Ga2Al6P6BiSb (Cm) was studied in DFT (r2SCAN), where its E_f equals -0.4 eV/atom.
Nb4Co3Ni3Al2 (Pm) was studied in DFT (r2SCAN), where its E_f equals -0.3 eV/atom.
hexagonal Au1 Ga1 Zr1 (P63mc) was studied in hybrid DFT (HSE06) (remark: doubtful: it includes the strain energy of another functional's geometry), where its E_f equals -0.7 eV/atom.
orthorhombic Ag1 Al1 S1 Se1 (I212121) was studied in WC (remark: doubtful: it includes the strain energy of another functional's geometry), where its E_f equals -0.7 eV/atom.
Ba4AgZn (P4/mmm) was studied in PET-MAD-S 1.6 (machine-learned potential), where its E_f equals -0.2 eV/atom.
A 2D slab of monoclinic S8 Sn2 Ta1 Ti1 (P2/m) (1 layer) was studied in r2SCAN+D3(BJ), where its E_f equals -0.9 eV/atom.
Within OFR2, triclinic Co4 S3 Sb4 Te1 (P1) (remark: doubtful: it includes the strain energy of another functional's geometry) is found to have an E_f of -0.4 eV/atom.
Within SCAN, Ca4Ru4B3C (I4mm) (remark: doubtful: it includes the strain energy of another functional's geometry) is found to have an E_f of -0.3 eV/atom.
Within DFT (PBEsol), trigonal Cd1 O3 Sr2 (P-3m1) is found to have an E_f of -2.2 eV/atom.
trigonal C1 N1 Sn2 Zr4 (P-3m1) was studied in r2SCAN+rVV10+SOC (remark: doubtful: it includes the strain energy of another functional's geometry), where its E_f equals -1.1 eV/atom.
wollastonite-type CaGeO3 was studied in AM05 (remark: doubtful: it includes the strain energy of another functional's geometry), where its E_f equals -2.4 eV/atom. In the lab, it shows a formation enthalpy of -1285.3 kJ/mol (triclinic, 298 K).
monoclinic Fe1 Ni2 Pt1 (Pm) was studied in DFT (r2SCAN), where its E_f equals -0.2 eV/atom.